Simulation summary

[r²SCAN+U] Ni2HgF6 (space group P-31m): Ni spin moment magnitude (with SOC) = 1.74 Bohr magnetons
[r2SCAN] CrW2B2 (space group P4/mbm): V_zz(B) = 0.28 ×10²¹ V/m², EFG asymmetry (B) = 0.62, B quadrupolar coupling constant C_Q (absolute value) = 0.270 MHz, highest nuclear quadrupole resonance frequency of boron = 0.144 MHz
[r²SCAN+rVV10] SnBF5 (space group Cc): atomic volume = 14 Å3/atom
[r2SCAN] TiCdGdSbO7 (space group Imma): electron occupation of the 5d subshell per gadolinium atom = 1.1, occupied Gd 5d band center relative to the valence band maximum = -2.42 eV, electron occupation of the 4f subshell per gadolinium atom = 7.1, occupied Gd 4f band center relative to the valence band maximum = -2.23 eV, electron occupation of the 4d subshell per cadmium atom = 10, occupied Cd 4d band center relative to the valence band maximum = -6.04 eV
[r2SCAN] Pu2NiNaS4 (space group Cmcm): atomic volume = 22 Å3/atom
[r2SCAN] AlRu2Sc2 (space group Immm): modulus of elasticity in shear = 34.8 GPa, Young modulus = 96.0 GPa, Poisson ratio = 0.38, crystallographic density D_x = 6.04 g/cm³, hydrostatic bulk modulus = 129 GPa, universal elastic anisotropy index = 1.5
[r2SCAN] Mg12IrIn6 (space group R-3): imaginary part of the interband dielectric function at 3 eV = 8.6, imaginary part of the interband dielectric function at 5 eV = 2.2
[r2SCAN] La2Co3Ni (space group R-3m): d_NN(Co–Co) = 2.50 Å, distance between the nearest cobalt and nickel atoms = 2.74 Å, distance between the nearest lanthanum and nickel atoms = 2.97 Å
[r2SCAN] ZnPt2RhSc4 (space group R-3m): electron occupation of the 3d subshell per scandium atom = 1.9, centre of gravity of the occupied Sc 3d states with respect to the Fermi energy = -2.64 eV, electron occupation of the 4d subshell per rhodium atom = 8.4, centre of gravity of the occupied Rh 4d states with respect to the Fermi energy = -2.75 eV, electron occupation of the 5d subshell per platinum atom = 9.0, centre of gravity of the occupied Pt 5d states with respect to the Fermi energy = -3.98 eV
[r2SCAN] Ni6Ge2Sb (space group P-62m): bare Drude plasma energy = 4.08 eV, smallest principal Drude plasma energy ħω_p = 3.95 eV, lowest plasmon excitation energy = 19.92 eV, plasmonic quality factor −ε_1/ε_2 at 633 nm = 0.28, solar absorptance α_s (opaque) = 43 %, luminous transmittance of a 10 nm thick film = 32 %
[r²SCAN+rVV10] Bi2AuPdBa (space group P2_1/m): electronic density of states at the Fermi level N(E_F) = 0.41 per eV per atom
[r²SCAN+rVV10] Nd2PrRb3S6 (space group C2/m) (remark: 4f levels left out): energy above the convex hull = 0.0 meV per atom, crystallographic density D_x = 4.16 g/cm³
[r2SCAN] Sc3GeSe2 (space group Immm): bare Drude plasma energy = 3.95 eV, smallest principal Drude plasma energy ħω_p = 3.79 eV, lowest plasmon excitation energy = 17.97 eV, solar absorptance α_s (opaque) = 59 %, luminous transmittance of a 10 nm thick film = 38 %, spectral width of the indefinite-permittivity range = 0.00 eV
[r2SCAN] Au2CuSr2 (space group Immm): ρλ along the worst axis = 26.3 ×10⁻¹⁶ Ω m²
[r²SCAN+U shifted to the HSE06 gap] VMoO5 (vanadyl molybdate) (space group Cm): theoretical absorption threshold measured from the band-gap energy = 0.11 eV, E_onset (direct absorption, α = 10/μm) = 2.53 eV, 589 nm absorption coefficient due to k-conserving transitions = 0.00 per μm, ideal solar conversion efficiency of a 0.5 micron thick PV cell without phonon-assisted absorption = 12.5 %
[r2SCAN] Y5Ge6 (space group Cmmm): CIELAB lightness L* = 73, a* value = 2, CIE 1976 b* coordinate = -2, C* value in CIELAB color space = 3